Formula & System & Functional & Remark & Electrostatic potential step at D/ε$_{0}$ = 2 V/nm [mV] \\
\hline
4-monolayer MoSe$_{2}$ film in the AbA/BcB/CaC/AbA configuration & stacking listed bottom to top, anions in uppercase, under an out-of-plane electric field D/ε0, positive pointing up, fixed atomic positions, step = top minus bottom vacuum potential, excluding the drop of the applied field itself & DFT-LDA & not checked against measurements & 4311.6 \\
3R-stacked bilayer MoS$_{2}$ (AbA BcB) & stacking listed bottom to top, anions in uppercase, under an out-of-plane electric field D/ε0, positive pointing up, fixed atomic positions, step = top minus bottom vacuum potential, excluding the drop of the applied field itself & r2SCAN+rVV10 & not checked against measurements & 1991.2 \\
AbbA BccB-stacked parallel InSe bilayer & stacking listed bottom to top, anions in uppercase, under an out-of-plane electric field D/ε0, positive pointing up, fixed atomic positions, step = top minus bottom vacuum potential, excluding the drop of the applied field itself & rev-vdW-DF2 & not checked against measurements & 2958.8 \\
4-layer stack of BN in Ab Bc Ab Bc stacking & stacking listed bottom to top, anions in uppercase, under an out-of-plane electric field D/ε0, positive pointing up, fixed atomic positions, step = top minus bottom vacuum potential, excluding the drop of the applied field itself & DFT-LDA & not checked against measurements & 1819.1 \\
a 4-layer stack of WS2 in AbA BcB CaC AbA stacking & sites lettered from the bottom, anions in capitals, in an applied vertical field D/ε0, positive upward, atoms held fixed, steps are vacuum above minus below, without the applied field's own drop & rev-vdW-DF2 & not checked against measurements & 3976.0 \\